Simulation summary

[rVV10] Cr1 Mn1 S6 Ta1 (Cm) (remark: doubtful: the cell and its end members may not have kept one structure): energy of mixing from TaMn2S6 and TaCr2S6 in the C2/m structure = -16.71 meV/atom